monoclinic ordered Ge1.5Si1.5N4 (space group No. 9)
functional: SevenNet-0 (machine-learned potential)
V/N: 11.7 Å^3/atom